First-principles data

formula & symmetry & system & functional & remark & result \\
\hline
Ca$_{2}$Ag$_{3}$AuSi$_{2}$S$_{8}$ & P2 & - & PET-OMAD-S (machine-learned potential) & doubtful: the cell and its end members may not have kept one structure & energy of mixing from CaAu2SiS4 and CaAg2SiS4 in the I222 structure 2.846 meV/atom \\
H8N2ClF & F-43m & - & PBEsol & - & electron effective mass 0.43 electron masses \\
YSbS3 & P21/m & (010) surface, 10.1 Å film & r²SCAN & - & surface energy 0.44 J/m² \\
Ga$_{6}$Te$_{3}$SeS$_{2}$ & Cm & sheet, layer count 2 & rVV10 & doubtful & ionization energy 5.17 eV \\